First-principles data

Within r2SCAN, Al3 Ti2 V4 (space group C2/m) is found to have a plasma frequency of 2.10 eV, a rms Fermi velocity of 1.99 ×10⁵ m/s, a resistivity times mean free path of 24.2 ×10⁻¹⁶ Ω m², a lowest plasma frequency of 1.17 eV, a highest plasma frequency of 2.54 eV and a resistivity times mean free path along best axis of 16.6 ×10⁻¹⁶ Ω m².